We ran PBE0 on B2 N1 P1 in No. 187 (in the B₂NAs lattice) and found that its calculated VBM–CBM gap is 0.00 eV.
We ran r2SCAN on Bi1 Na1 O6 Zr2 in No. 146 ((10-10) in-plane biaxial strain of -1%) and found that its calculated VBM–CBM gap is 3.61 eV.
When cubic BaTiO3 in Pm-3m (-2% uniaxial strain along [001]) is calculated with HSE06, the calculated VBM–CBM gap is 3.18 eV. As measured, unstrained BaTiO3 (Pm-3m) has a band gap of 3.41 eV (thermal gap from high-temperature equilibrium conductivity (above 600 C), conductivity minimum vs PO2).
We ran PBE on N1 V4 in No. 221 and found that its calculated VBM–CBM gap is 0.00 eV.
We ran PBEsol+D3 on ordered Mg₀.₂₅Zn₀.₇₅Se in No. 25 and found that its calculated VBM–CBM gap is 1.32 eV.
We ran GW (G0W0 from PBE) on ordered Sr₀.₅Ca₀.₅F₂ in No. 123 and found that its calculated VBM–CBM gap is 10.31 eV.
We ran HSE06 on Ge3 S2 Se1 in No. 164 (remark: doubtful: the step to a band edge, which was taken from another method's bands, may not hold here) and found that its calculated VBM–CBM gap is 0.00 eV.
When yttrium tantalate in No. 115 is calculated with HSEsol, the calculated VBM–CBM gap is 3.87 eV. When YTaO4 (phase not stated) is measured, the optical gap is 5.0 eV (luminescence excitation spectrum).